| Compound | Symmetry | Case | Functional | Remark | Quadrupole coupling eQVzz/h of ²⁷Al [MHz] | Net spin on the atom (in its Voronoi cell) [electrons] |
|---|---|---|---|---|---|---|
| α-Al2O3 | R-3c | Si_{Al} center, charge 0, spin 1/2, about C3 symmetry, nucleus: Al with 6 O at 1.92 Å, 2.81 Å from the atom with the most spin | PBEsol on HSE06 geometries | this charge is never the stable one | 1.68 | 0.001 |